Computed values

r2SCAN+rVV10 with HSE06 band edges gives V_Rb in Rb2S2 (space group P-62m, hexagonal) (site 3g at 0.64 0 0.5) (remark: further charges may be stable) a transition level above valence band (0/-1) of 1.42 eV and a transition level below conduction band (0/-1) of 1.26 eV. r2SCAN gives an electron trapped by its own lattice distortion in TaON (space group C2/m, monoclinic) (remark: no self-trapped carrier was found) a trapping energy of 0.00 eV. r2SCAN predicts that NpLi4O5 (110) (space group I4/m, tetragonal) (top layer Li, then O and Li) has a filled surface states above valence top of 0.13 eV and a tensile surface stress averaged over directions of -0.4 N/m. r2SCAN gives a dilute Cr impurity in In2IrLa (space group Cmcm, orthorhombic) (remark: it replaces In) a heat of solution at saturation of 0.46 eV, a change of volume of -4.7 Å³ per solute atom and a solute moment of 3.6 μB. HSE06 predicts that interstitial Hf (Hf_i) diffusion in MgO (q=+4) (remark: 1 of the search's elastic bands or relaxations gave no result, which could hide a lower path; r2SCAN's barrier changed by +1.18 eV from the smaller supercell to the larger, so it may not be converged in the cell's size; In r2SCAN another form that isn't compact lies up to 0.4 eV below the one that the barrier counts from) has a migration barrier (in all three dimensions) of 3.92 eV. r2SCAN with HSE06 band edges predicts that B_Ge in GeSi7 (space group P-43m, cubic) (in the growth that favours it most) has a formation energy with Fermi level at valence band top (charge 0) of 1.19 eV and a formation energy with Fermi level at valence band top (charge -1) of 1.24 eV. r2SCAN predicts that NiHoGe2 (131) (space group Cmcm, orthorhombic) (top layer Ni, then Ge) has a surface energy of 1.07 J/m2. HSE06 gives a random alloy of Bi1.5Cr0.5S3 (space group P1) (remark: The cell didn't keep the structure that is given, since its atoms moved up to 1.3 Å from their sites, so its values are those of a distorted form) a calculated band gap of 1.23 eV. r2SCAN+rVV10 predicts that V_In^0 in In2S (space group P31m, trigonal) (site 3c at 0.29 0 0, In-rich) has a formation energy of 0.20 eV. r2SCAN with HSE06 band edges gives Ti_Ta in Ta2Sr4O9 (space group P6_3/m, hexagonal) a transition level above valence band (+1/-1) of 1.31 eV, a transition level below conduction band (+1/-1) of 4.58 eV, a transition level above valence band (-1/-2) of 5.30 eV and a transition level below conduction band (-1/-2) of 0.59 eV. Experiment gives GaSe (phase not stated) an electron affinity of 3.35 eV. HSE06 gives β-GaSe (0001) (space group P6_3/mmc, hexagonal) (top layer Se, then Ga, from the bulk band edges) an electron affinity of 3.65 eV. r2SCAN gives the (10-11) surface of Zr2Ru3Sb2 (space group R3m) (ending in half a plane of Sb over Zr) a work function of 3.60 eV. r2SCAN with HSE06 band edges predicts that N_O in huanzalaite (WMgO4) (site 4g at 0.28 0.39 0.06) (remark: further charges may be stable) has a zero phonon line (electron capture at charge 0) of 2.63 eV, a relaxation energy (electron capture at charge 0) of 1.22 eV, a mean phonon energy (electron capture at charge 0) of 64 meV, a lower bound on the Huang Rhys factor (electron capture at charge 0) of 19.1, a classical barrier to nonradiative capture (electron capture at charge 0) of 0.41 eV and an emission peak if radiative (electron capture at charge 0) of 1.41 eV. r2SCAN with HSE06 band edges gives Y_i in rock salt YN (space group Fm-3m, cubic) (remark: further charges may be stable) a transition level above valence band (+3/+2) of 1.09 eV, a transition level below conduction band (+3/+2) of 0.01 eV, a transition level above valence band (+2/+1) of 1.09 eV, a transition level below conduction band (+2/+1) of 0.00 eV, a transition level above valence band (+1/0) of 1.10 eV and a transition level below conduction band (+1/0) of 0.00 eV. HSE06 predicts that Sn_As in AgSnO5As (space group C2/c, monoclinic) (remark: further charges may be stable) has a transition level above valence band (0/-1) of 0.69 eV and a transition level below conduction band (0/-1) of 1.60 eV. RPA+ on r2SCAN's orbitals predicts that Mo migration by the interstitial mechanism in AlAs (zinc-blende, charge 0) (remark: At the highest saddle the closed shell isn't the lowest electronic state; If the spin changes on the way, to 4 unpaired electrons, the barrier in r2SCAN could be as low as 2.25 eV; If the spin changes on the way, to 4 unpaired electrons, the barrier in HSE06 could be as low as 2.22 eV; If the spin changes on the way, to 2 unpaired electrons, the barrier in r2SCAN in the smaller cell could be as low as 2.72 eV) has a migration barrier (in all three dimensions) of 3.14 eV. r2SCAN with HSE06 band edges gives Cu_Sn in rutile SnO2 (in the growth that favours it most) a formation energy with Fermi level in mid gap of 2.85 eV. r2SCAN+U gives V6BaO11 (space group Cmcm, orthorhombic) an energy above hull of 10 meV/atom and a density of 5.24 g/cm³. HSE06 predicts that beta-ZnP2O6 (100) (top layer O, then O, a half-occupied layer of O and P, from the bulk band edges) has an electron affinity of 4.64 eV. HSE06 gives CoC8O4F4·4H2O (011) (space group P-1, triclinic) (top layer F, then H, from the bulk band edges) an electron affinity of 2.96 eV. r2SCAN+U predicts that CrMgF6 (10-11) (space group R-3, rhombohedral) (top layer a half-occupied layer of Mg, then F, from the bulk band edges) has an ionization energy of 9.18 eV. r2SCAN gives V_U^0 in UPr3O6Cl3 (space group P6_3/m, hexagonal) (U-rich) a formation energy of 17.31 eV. r2SCAN predicts that a neutral Ir vacancy in Y10IrAl3 (space group P63/mmc) (Ir-rich) has a unrelaxed formation energy of 3.37 eV. r2SCAN+rVV10 with HSE06 band edges gives Ba_In in InAs (in the growth that favours it most) (remark: further charges may be stable) a formation energy with Fermi level in mid gap of 2.50 eV. r2SCAN with HSE06 band edges gives In_Ag in InAgS2 (space group R-3m, rhombohedral) (in the growth that favours it most) (remark: further charges may be stable) a formation energy with Fermi level in mid gap of -0.16 eV. PBE0 gives the N_B-V_B complex in h-BN (space group P6_3/mmc, hexagonal) (remark: the host may rearrange around N_B–v_B(-3); N_B–v_B(-3) may not be converged) a transition level above valence band (-2/-3) of 5.22 eV. HSE06 gives SnScAgS4 (011) (space group Imma, orthorhombic) (top layer a half-occupied layer of Sn, then Ag, from the bulk band edges) an electron affinity of 5.19 eV. HSE06 predicts that the F_C-P_C complex in 4H-SiC (remark: F_C–P_C(+4) may not be converged) has a metastable transition level above valence band (+4/+3) of 0.53 eV and a metastable transition level below conduction band (+4/+3) of 2.61 eV. r2SCAN gives a neutral K vacancy in KSi (space group P-43n) (site 8e at 0.17 0.17 0.17, K-rich) a unrelaxed formation energy of 1.77 eV and a change of net moment of 0.9 μB. r2SCAN predicts that the F_O-V_O complex in zircon-type ZrSiO4 has a transition level above valence band (+3/+1) of 2.39 eV, a transition level above valence band (+1/-1) of 4.59 eV and a transition level above valence band (-1/-2) of 4.90 eV. r2SCAN+U gives CoZnMgF6 (10-12) (space group P-31c, trigonal) (top layer 2 F, then 2 F and ZnCo) a filled surface states above valence top of 0.43 eV and a tensile surface stress averaged over directions of 0.9 N/m. r2SCAN gives BeGeAsP (011) (space group I2_12_12_1, orthorhombic) (top layer a half-occupied layer of As, then Ge) an empty surface states below conduction bottom of 0.38 eV and a tensile surface stress averaged over directions of 2.0 N/m.